Computed values

We ran r2SCAN+rVV10 on the reaction O-H* + AlH3(NMe3) → O-AlH2(NMe3)* + H2 (AlH3(NMe3) = trihydrido(trimethylamine)aluminium) at a full inhibitor layer of (dimethylamino)trimethylsilane (bound by SiMe3(NMe2) + H* → SiC3H9* + C2H7N; 0.7 per nm²) on methylated amorphous SiO2 with 2.8 Si-CH3/nm² and 1.4 OH/nm² (model of SiOCH) (1.45 nm² of surface per supercell) (remark: not checked against measurements; one patch of a glass that a learned potential made; the slab may have a lower form) and found that its ETS − E(separated reactants) is 0.86 eV, its surface reaction barrier starting from the adsorbed state is 1.38 eV, its shift of the transition-state energy by the inhibitor, inhibited less uninhibited surface, each at its best site is 1.16 eV, its ΔEr for forming the adsorbed products from the non-interacting reactants is -0.17 eV and its ΔE, separated reactants → separated products is -0.28 eV.
When the reaction Mo(CO)6 → Mo(CO)5* + CO* at a full inhibitor layer of iodoethane (bound by EtI → C2H5* + I*; 1.7 per nm²), less one molecule per cell, on clean TiN(100) (1.78 nm² of surface per supercell) is calculated with optB88-vdW//r2SCAN+rVV10 (remark: not checked against measurements; its electronic state is in doubt), the ΔEr for forming the adsorbed products from the non-interacting reactants is -1.12 eV.
We ran optB88-vdW//r2SCAN+rVV10 on the reaction Ru(dmbd)(CO)3 → Ru(dmbd)(CO)2* + CO* (Ru(dmbd)(CO)3 = tricarbonyl(2,3-dimethylbutadiene)ruthenium) on clean NiAl(110) (0.92 nm² of surface per supercell) (remark: not checked against measurements) and found that its ΔE, separated reactants → adsorbed products, annealed surface is -1.97 eV.
When the reaction HfCl4 → HfCl3* + Cl* at a full inhibitor layer of 1-hexyne (bound by BuCCH + OH* → C6H9* + H2O; 5.0 per nm²), less one molecule per cell, on a-HfO2 with a surface OH coverage of 6.7 per nm² (1.19 nm² supercell, gas pressure 10 Pa) is calculated with transition-state theory on ωB97M-V//r2SCAN+rVV10 (remark: not checked against measurements; from a constrained structure, not a true saddle; one patch of a glass that a learned potential made; the top may be a constrained point on the way into the layer; with estimated vibrations), the log10 of the surface reaction rate constant relative to the adsorbed state, k in s⁻¹, T = 250 °C is 8.1.
We ran transition-state theory on r2SCAN+rVV10 on the reaction O-H* + MoCl5 → O-MoCl4* + HCl on hydroxylated rutile SnO2(110) with terminal and bridging OH at 4.7 and 4.7 per nm² respectively (1.29 nm² supercell, gas pressure 10 Pa) (remark: this method missed its lab check on sticking probabilities; other bonds change too; sensitive to the slab's thickness; the saddle may be that of another motion) and found that its decadic logarithm of the reverse reaction rate constant, k in s⁻¹, at 250 °C is 10.2 and its log10 of the reaction probability per impingement at T = 250 °C is 0.0.
We ran r2SCAN+rVV10 on the reaction HfCp(NMe2)3 → Hf(C5H5)(NMe2)2* + NMe2* (HfCp(NMe2)3 = (cyclopentadienyl)tris(dimethylamido)hafnium) at a full inhibitor layer of octylphosphonic acid (bound by OctPO3H2 → PC8H18O3* + ½ H2; 5.4 per nm²) on clean Cu(111) surface (1.48 nm² of surface per supercell) (remark: not checked against measurements; a structure isn't fully relaxed; a surface atom is drawn up, over an unknown barrier; from a constrained structure, not a true saddle; its electronic state is in doubt) and found that its ETS − E(separated reactants) is 3.84 eV, its surface reaction barrier starting from the adsorbed state is 4.40 eV and its shift of the transition-state energy by the inhibitor, inhibited less uninhibited surface, each at its best site is 4.61 eV.
When the reaction C4H10O3P* → C4H10O2P* + O* at a full inhibitor layer of butylphosphonic acid (bound by BuPO3H2 → PC4H10O3* + ½ H2; 5.4 per nm²) on clean Co(0001) surface (1.47 nm² of surface per supercell) is calculated with optB88-vdW//r2SCAN+rVV10 (remark: r2SCAN+rVV10 missed its lab check on layers' densities and losses; the products may lie far above their lowest places), the ΔE_rxn to the adsorbed products is 1.49 eV.
We ran transition-state theory on rev-vdW-DF2//r2SCAN+rVV10 on the reaction [C4H9S]* + Hf(NEtMe)4 → NEtMe* + [C4H9S]Hf(NEtMe)3 (Hf(NEtMe)4 = tetrakis(ethylmethylamido)hafnium) at a full inhibitor layer of butanethiol (bound by BuSH → C4H9S* + ½ H2; 6.1 per nm²), less one molecule per cell, on clean W(110) surface (1.48 nm² supercell, gas pressure 10 Pa) (remark: not checked against measurements; from a constrained structure, not a true saddle; the final products' energy is unknown; the reference layer relaxed to a lower form; with estimated vibrations) and found that its log10(r_net / s⁻¹) per site at 150 °C, competing reactions neglected is -96.8, its log10(r_net / s⁻¹) per site at 250 °C, competing reactions neglected is -79.7 and its log10(r_net / s⁻¹) per site at 350 °C, competing reactions neglected is -68.0.
We ran transition-state theory on r2SCAN+rVV10 on the reaction N-H* + Hf(NMe2)4 → N-Hf(NMe2)3* + HNMe2 (Hf(NMe2)4 = tetrakis(dimethylamido)hafnium) at a full inhibitor layer of pinacolborane (bound by HBpin + H* → BC6H12O2* + H2; 1.7 per nm²), less one molecule per cell, on a-Si3N4 surface bearing 4.3 NH2 groups and 4.3 NH groups per nm² (1.16 nm² supercell, gas pressure 10 Pa) (remark: not checked against measurements; its edge-sharing tetrahedra may be unusually reactive; one patch of a glass that a learned potential made; the slab has a lower form; with estimated vibrations) and found that its decadic logarithm of the reverse reaction rate constant, k in s⁻¹, at 250 °C is 11.3 and its log10 of the reaction probability per impingement at T = 250 °C is -1.8.
When the reaction Ru(cymene)(chd) → Ru(chd)* + cymene* (Ru(cymene)(chd) = (1,3-cyclohexadiene)(p-cymene)ruthenium) on clean Mo(110) surface (1.12 nm² supercell, gas pressure 10 Pa) is calculated with transition-state theory on r2SCAN+rVV10 (remark: this method missed its lab check on sticking probabilities; a higher saddle may lie on the way; crowded by its periodic images; the adsorbed molecule has a nearly broken bond; with estimated vibrations), the log10 of the pre-exponential factor for the reaction from the adsorbed state in s⁻¹ at 250 °C is 12.8 and the log10 of the surface reaction rate constant relative to the adsorbed state, k in s⁻¹, T = 250 °C is -12.0.
When the reaction HfI4 → HfI3* + I* at a full inhibitor layer of bis(dimethylamino)dimethylsilane (bound by SiMe2(NMe2)2 → SiC6H17N2* + ½ H2; 1.9 per nm²), less one molecule per cell, on clean Ru(0001) surface (1.57 nm² of surface per supercell) is calculated with r2SCAN+rVV10 (remark: not checked against measurements), the ΔEr for forming the adsorbed products from the non-interacting reactants is -4.62 eV.
When tricarbonyl(trimethylenemethane)ruthenium adsorbed on Si(100)-(2×1), with one NH2 and one H on each dimer, and every NH2 on the same side of the row (1.18 nm² cell, gas at 10 Pa) is calculated with transition-state theory on HSE06-D3(BJ)//r2SCAN+rVV10 (remark: not checked against measurements), the log10 of the equilibrium fractional coverage by the intact molecule at 250 °C, ignoring reactions is -8.3.
We ran transition-state theory on rev-vdW-DF2//r2SCAN+rVV10 on the reaction Ru(tmm)(CO)3 → C7H5O3Ru* + H* (by C-H scission; Ru(tmm)(CO)3 = tricarbonyl(trimethylenemethane)ruthenium) at a full inhibitor layer of butylphosphonic acid (bound by BuPO3H2 → PC4H10O3* + ½ H2; 4.8 per nm²) on clean Pt(111) surface (1.67 nm² supercell, gas pressure 10 Pa) (remark: not checked against measurements; from a constrained structure, not a true saddle; the final products' energy is unknown; with estimated vibrations) and found that its log10(r_net / s⁻¹) per site at 150 °C, competing reactions neglected is -68.1, its log10(r_net / s⁻¹) per site at 250 °C, competing reactions neglected is -55.4 and its log10(r_net / s⁻¹) per site at 350 °C, competing reactions neglected is -46.8.
We ran transition-state theory on HSE06-D3(BJ)//r2SCAN+rVV10 on H2 adsorbed on a full inhibitor layer of 3-hexyne (bound by hexyne + H* → C6H11*; 2.7 per nm²) on model native oxide of W: a-WO3, 4.1 OH nm⁻² (1.46 nm² supercell, gas pressure 10 Pa) (remark: r2SCAN+rVV10 missed its lab check on layers' densities and losses; one patch of a glass that a learned potential made) and found that its log10 of the equilibrium fractional coverage by the intact molecule at 250 °C, ignoring reactions is -8.7.
When the reaction O-H* + MoCl5 → O-MoCl4* + HCl at a full inhibitor layer of (dimethylamino)trimethylsilane (bound by SiMe3(NMe2) + H* → SiC3H9* + C2H7N; 3.3 per nm²), less one molecule per cell, on Si0.5Ge0.5(100) carrying OH on the Si and H on the Ge of each dimer, alternately on either side of the row (1.22 nm² of surface per supercell) is calculated with rev-vdW-DF2//r2SCAN+rVV10 (remark: not checked against measurements; one random arrangement of the alloy), the ΔEr for forming the adsorbed products from the non-interacting reactants is -0.83 eV and the ΔE, separated reactants → separated products is -0.70 eV.
When the reaction C4H12NSi* → CH3* + C3H9NSi* at a full inhibitor layer of bis(dimethylamino)dimethylsilane (bound by SiMe2(NMe2)2 → SiC4H12N* + C2H6N*; 1.3 per nm²) on clean distorted cubic-phase TaN(100) (1.54 nm² of surface per supercell) is calculated with transition-state theory on rev-vdW-DF2//r2SCAN+rVV10 (remark: r2SCAN+rVV10 missed its lab check on layers' densities and losses; a structure isn't fully relaxed; its electronic state is in doubt; the ideal slab's distortion is peculiar to this cell; with estimated vibrations), the Arrhenius activation energy for the forward reaction (250 °C) is 1.43 eV, the log10 of the first-order rate constant of the forward reaction in s⁻¹ at 250 °C is -0.9 and the log10 of the forward rate per site in s⁻¹ at 250 °C, ignoring the reverse reaction is -0.9.
When MoCl5 adsorbed on a full inhibitor layer of (dimethylamino)trimethylsilane (bound by SiMe3(NMe2) + H* → SiC3H9* + C2H7N; 2.8 per nm²), less one molecule per cell, on wurtzite ZnO(0001) surface hydroxylated with 5.6 OH/nm² at bridging sites (1.44 nm² of surface per supercell) is calculated with optB88-vdW//r2SCAN+rVV10 (remark: not checked against measurements; includes a rearrangement of the surface; the polar slab has an unscreened field), the molecular adsorption energy (negative if bound) is -3.84 eV.